compound & symmetry & theory & result \\
\hline
SnPdPt2 & P4/mmm & WC & DOS near EF (about ±0.4 eV) 0.343 states/eV per atom \\
Pt4V3Ta & I4/mmm & r2SCAN+SOC & DOS near EF (about ±0.4 eV) 0.720 states/eV per atom; mixing energy relative to VPt and TaPt in the P4/mmm structure 5.323 meV per atom \\